First-principles data

| Formula | Symmetry | Case | Theory | Remark | Result |
|---|---|---|---|---|---|
| Zn<sub>2</sub>Ti<sub>3</sub>Zr<sub>3</sub>Si | P-62m | - | mBEEF | doubtful: it relaxed to a cell whose proportions differ from the given one's by over 8% | near-Fermi-level density of states (DOS, window half-width ≈ 0.2 eV) 1.374 states/eV per atom |
| beta-NaN<sub>3</sub> | - | - | r²SCAN+D4 | - | average volume per atom 14.0 Å³ per atom |
| Au<sub>4</sub>TeSe<sub>5</sub> | I4/m | - | r2SCAN meta-GGA | - | formation enthalpy 0.07 eV per atom |
| LiSc2NbO6 | R3 | +1.5% biaxial strain in the (0001) plane | HSE06+BSE | - | binding energy E<sub>b</sub> of the lowest-energy direct exciton 1.122 eV; excitation energy of the lowest-lying bright excitonic state 4.645 eV; refractive index at 589 nm including excitonic effects 2.197 |